1. ScCp adsorbed on Sc/Si-terminated ScSi(010) (axes c < a < b): rev-vdW-DF2 (remark: the program warned about an electronic state) nearest surface Si distance from adsorbate Sc 2.60 angstrom, shortest Sc-Sc bond length at the adsorbate/surface interface 3.30 angstrom, nearest surface Sc distance from adsorbate C 2.71 angstrom, nearest surface Sc distance from adsorbate H 2.27 angstrom, longest scandium-carbon bond length in the adsorbate 2.48 angstrom, maximum C-C bond length within the adsorbate 1.45 angstrom